Simulation summary

## HgZnO2 in I-42d, (110) surface, 7.0 Å film
r²SCAN results
surface energy: 0.54 J/m2

## ScPtIn2 in C2/m, no. 12
HSE results
density of states within about 0.4 eV of the Fermi level: 0.437 states/eV per atom